Simulation summary

zinc-blende GaAs [F-43m] by DD-r²SCANH with spin-orbit coupling -> offset of the lowest direct gap above the band gap computed with DD-r²SCANH 0.00 eV
Cs3TlGa4Te8 [P2] by r²SCAN -> heat of formation -0.75 eV/atom
Mg3Sc6Hf2Te16 [R3m] by r²SCAN+rVV10 -> mean atomic volume 31.6 A^3/atom
GaTiTe2 [P63/mmc] by r²SCAN -> incompressibility 38 GPa
BaGaI₃ [Pnma] by HSE06 -> heat of formation -1.34 eV/atom
AgGa₆Br₆Cl₅ [P1] by rev-vdW-DF2 -> heat of formation -0.80 eV/atom
Li₄Hg₂₉Mn₂Se₃₂ [Cmm2] by r²SCAN+rVV10 (remark: the magnetic order is undecided) -> largest atomic magnetic moment 4.28 μ_B
K₂Cu₂HfTe₄ [C222] by r²SCAN -> r2SCAN high-frequency relative permittivity 6.13
Mg₃WO₆ [R-3] by HSE06 -> calculated energy gap 4.83 eV
Cu2HfSi2S6 [C2] by r²SCAN -> incompressibility 73 GPa
Bi₃SbTe₂ [C2/c] by r²SCAN+rVV10 -> heat of formation -0.05 eV/atom
BiMg₂VO₆ [Cmcm] by r²SCAN -> ρ_calc 5.07 g/cm³, energy relative to the most stable decomposition products 6 meV atom⁻¹, crystal binding energy relative to isolated atoms 5.22 eV/atom [experiment: density 5.093 g/cm³ (single crystal, calculated from X-ray cell, single-crystal X-ray diffraction)]
Al₂TaS₆ [P-31m], (20-21)-oriented surface by r²SCAN+D4 -> electron work function 6.07 eV
NaLiBiSbSe₄ [P2/m] by HSE06 -> calculated energy gap 1.35 eV
NiCuH [P4/mmm] by r²SCAN -> mean atomic volume 8.0 A^3/atom
CuBe₃AlO₅ [R3m] by DD-r²SCANH with spin-orbit coupling -> calculated energy gap 4.62 eV
Sr₂P₇Br [P2₁3] by r²SCAN -> mean atomic volume 24.2 A^3/atom
ordered ZnSe₀.₈₇₅S₀.₁₂₅ [F-43m], (110)-oriented surface by r²SCAN -> surface energy γ 0.43 J/m^2
LiBa₂YH₄O₂ [I4/mmm] by HSE06 -> calculated minimum direct band gap 2.78 eV, calculated E_g (with SOC) 2.46 eV
Th₈FeCo₆NiSb₈ [F-43m] by r²SCAN+rVV10 -> ρ_calc 10.04 g/cm³, energy relative to the most stable decomposition products 101 meV atom⁻¹, crystal binding energy relative to isolated atoms 5.37 eV/atom, electronic density of states at the Fermi level N(E_F) 0.00 per eV per atom
CuMgBeInTe4 [I-4], (110) surface by DD-RSH-CAM, as a correction to r²SCAN+rVV10 -> ionization energy (IE) calculated with the DD-RSH-CAM hybrid functional 5.77 eV, depth of the DD-RSH-CAM conduction band minimum below the vacuum level 3.47 eV
Cs3CuU4V4O24 [P1] by r²SCAN -> net spin moment 0.00 μB/atom
Li₃Zn₂Al₇Sb₄Te₈ [P1] by r²SCAN+rVV10 -> mean atomic volume 29.1 A^3/atom
Fe₇Co [Im-3m] by r²SCAN -> net spin moment 2.52 μB/atom
ordered Cd₀.₅Zn₀.₅In₂Se₂S₂ [F-43m] by r²SCAN+rVV10 -> net spin moment 0.00 μB/atom
MgIn₄Te₄ [R-3m] by r²SCAN+rVV10 -> mean atomic volume 30.0 A^3/atom
Cr₂TiO₈ [P2₁3], (100)-oriented surface by r²SCAN+rVV10 -> depth of the conduction band minimum below the vacuum level in semilocal DFT 6.97 eV, ionization energy (IE) calculated with a semilocal XC functional 9.18 eV
galena (PbS) [Fm-3m] by r²SCAN+rVV10 -> ρ_calc 7.56 g/cm³, energy relative to the most stable decomposition products -355 meV atom⁻¹, crystal binding energy relative to isolated atoms 3.74 eV/atom [experiment: density 7.6 g/cm³ (rock salt, 300 K), cohesive energy 570 kJ/mol, or 2.95 eV per atom (heats of formation)]
BeGe2O5 [Pnnm] by r²SCAN -> G 102 GPa, modulus of elasticity in tension 256 GPa
Y2ZrC2 [P-3m1] by r²SCAN+rVV10 (remark: the magnetic order is undecided) -> largest atomic magnetic moment 0.03 μ_B, magnetization 0.05 T, magnitude of the spin polarization at the Fermi level 16 %
VCu [P4/nmm], (201) surface by r²SCAN -> surface energy γ 2.21 J/m^2
NbSiSb [P4/nmm], (100)-oriented surface, slab: large by RPBE -> oxygen adsorption energy calculated with the RPBE functional -0.90 eV